| crystal | method | remark | result |
|---|---|---|---|
| cubic LaZn(100)/face-centered cubic Rh(100) stack, fit 3 | r²SCAN+rVV10 | - | work of separation 4.93 J/m²; shortest distance across 2.50 Å; contact potential -1.04 eV |
| cubic ZnTe(100)/trigonal BaMg2P2(10-11) stack | r²SCAN+rVV10 | - | work of separation 0.847 J/m²; shortest distance across 2.35 Å; interface dipole 1.47 eV |
| cubic MgRh2O4(110)/cubic BaSnO3(110) stack, fit 2 | r²SCAN+rVV10 | - | work of separation 2.92 J/m²; shortest distance across 1.92 Å; interface dipole 0.309 eV |
| body-centered cubic Mo(110)/tetragonal CdAs2(110) stack | r²SCAN+rVV10 | this method failed a lab check: work of separation | work of separation 2.94 J/m² |
| rutile-type RuO2(100)/fcc Cu(111) stack, fit 2 | r²SCAN+rVV10 | - | work of separation 2.03 J/m²; shortest distance across 1.94 Å; contact potential 0.817 eV |
| I4/mmm In(001) on P4/mmm NbRu(101) | r²SCAN+rVV10 | - | work of separation 2.45 J/m²; shortest distance across 2.77 Å; contact potential -0.469 eV |
| P42/mnm MoO2(100) on Fddd TiSi2(001) | r²SCAN+rVV10 | - | work of separation 2.42 J/m²; shortest distance across 1.69 Å; contact potential 2.53 eV |
| cubic BaNbO3(110)/fcc Cu(110) stack, fit 4 | r²SCAN+rVV10 | - | work of separation 1.31 J/m²; shortest distance across 1.95 Å; contact potential -1.58 eV |